Simulation summary

## alpha-cristobalite SiO$_2$ (101) surface carrying 4.9 × 10¹⁴ single silanols/cm², band of the bend of OH bonded to Hf and Zr (mixed with the Zr-O stretch of OH bonded to Hf and Zr; the 3rd highest in wavenumber of 3 such; one mode per cell) at the reacting site after the step Zr-O-H* + HfCl4 → Zr-O-HfCl3* + HCl (earlier: ZrCl4 binds at O-H and loses Cl as HCl, then H2O replaces the grafted group's Cl with OH, releasing HCl (three times)), 1.6 nm² supercell
r²SCAN+rVV10 results
remark: not checked against measurements; the product may have lower forms
surface-normal component of the infrared intensity per cell: 66 km/mol

## amorphous InGaZnO$_4$ surface with 6.9 OH groups per nm², band of the bend of OH bonded to two Zn (one mode per cell) at the reacting site after the step O-H* + O-SiH3* → (O)2SiH2* + H2 (earlier: SiH3(NiPr2) binds at O-H and loses NiPr2 as HNiPr2), 1.2 nm² supercell
r²SCAN+rVV10 results
remark: not checked against measurements; one small patch, and a learned potential made the glass; the product may have lower forms
surface-normal component of the infrared intensity per cell: 5.8 km/mol

## H–Si(100)(2×1) with one Si–H bond per dimer atom, band of the C-H stretch of CH bonded to two C (4 modes per cell) at the reacting site after the step Si-H* + CoCp2 → Si-C5H5* + CoH(C5H5), 1.2 nm² supercell
DFT (PBEsol) results
remark: not checked against measurements; the product may have lower forms; rough, from few k-points
IR band intensity per simulation cell (sum over both field directions parallel to the surface): 19 km/mol

## β-Si3N4(0001) with 6.0 NH2 and 6.0 NH per nm², band of the Si-N stretch of NH2 bonded to Si (2 modes per cell) at the reacting site before the step N-H* + SiH3(NiPr2) → N-SiH3* + HNiPr2, 1.5 nm² cell
rev-vdW-DF2 results
remark: not checked against measurements
surface-normal component of the infrared intensity per cell: 36 km/mol

## Ge(100)-(2×1) with coadsorbed SH and H (one pair per dimer, all SH along one edge of the dimer row), band of the rock of CH3 bonded to Si (mixed with the antisymmetric Si-C stretch of CH3 bonded to Si; the 3rd highest in wavenumber of 3 such; 3 modes per cell) at the reacting site after the step S-H* + SiMe3(NMe2) → S-SiMe3* + HNMe2, 1.3 nm² supercell
rev-vdW-DF2 results
remark: not checked against measurements; the product may have lower forms
surface-normal component of the infrared intensity per cell: 0.6 km/mol

## amorphous HfO2 with 6.7 OH per nm², band of the bend of OH bonded to two Hf (mixed with the symmetric Hf-O stretch of OH bonded to two Hf; the 5th highest in wavenumber of 5 such; 2 modes per cell) at the reacting site before the step O-H* + MoO2Cl2 → O-MoO2Cl* + HCl, 1.2 nm² cell
rev-vdW-DF2 results
remark: not checked against measurements; one small patch, and a learned potential made the glass; less sure, as it couples to atoms that were held
surface-normal component of the infrared intensity per cell: 22 km/mol

## bare ruthenium (0001) substrate, band of the rock of CH2 bonded to C and three Ru (one mode per cell) at the reacting site before the step ZnEt* → Zn* + Et* (earlier: ZnEt2 dissociates at its bond to Et), 1.0 nm² supercell
DFT (PBEsol) results
remark: not checked against measurements
surface-normal component of the infrared intensity per cell: 0.0 km/mol